{"formula": "CrPO5", "case": "N substituting for P in a sheet, 1 in 4", "xc": "HSE12s", "conduction band minimum below the vacuum level [eV]": 5.47}
{"formula": "TaSn2Se6", "case": "freestanding sheet", "xc": "r²SCAN", "WF [eV]": 5.35}
{"formula": "Li2CrCl4", "sg": "C2/c", "xc": "ωB97X", "remark": "not the ground state; doubtful", "calculated widest gap in the density of states around E_F [eV]": 8.801}
{"formula": "Sc5Co4Ga", "sg": "P4/mmm", "case": "(110) facet, film 4.4 angstroms in thickness", "xc": "HSE06", "remark": "doubtful: it includes the strain energy of another functional's geometry", "surface energy γ [J/m^2]": 1.71}
{"formula": "Ru2Ir2CuAl3", "sg": "R-3m", "case": "(11-20) surface, 10.5 Å film", "xc": "PBEsol", "density of states N(E) averaged over approximately E_F ± 0.2 eV [states/eV per atom]": 0.917}
{"formula": "La6In2N", "sg": "Fm-3m", "case": "(111) facet, film 5.8 angstroms in thickness", "xc": "r²SCAN", "density of states N(E) averaged over approximately E_F ± 0.2 eV [states/eV per atom]": 1.326}
{"formula": "Ba3In2WO9", "sg": "P-3m1", "case": "neutral Ba-site vacancy (V_Ba) (site 2 of 2), 45-atom supercell", "xc": "r²SCAN", "total spin moment m_s of the cell [μB]": 2, "maximum atom-resolved spin moment [μB]": 0.396}
{"formula": "Ir3Zn2", "sg": "R-3m", "xc": "PBEsol", "remark": "without LO-TO splitting", "ω_max(Γ) [cm-1]": 247}